Computed values

Within r2SCAN+rVV10, the etch step CH3Cl(g) → CH3 (on 1 S) + Cl (on 1 Zn) (CH3Cl breaking its C-Cl bond) on bare zinc-blende ZnS(110) (1.22 nm² cell) is found to have a r(Cl-C) at the TS, bond broken of 2.30 Å and a ν_imag of the transition state (lower bound) of 408 1/cm.